r2SCAN+SOC gives Cl4Cs2I2Ta (space group I4/mmm, no. 139) a mean atomic volume of 36 Å3/atom.
r2SCAN+rVV10 gives rhombohedral perovskite lanthanum chromium oxide a largest atomic spin magnetic moment of 2.741 Bohr magnetons. In experiments on LaCrO3 (orthorhombic perovskite, Pnma), the ordered moment is 2.5 μB (for Cr, neutron diffraction).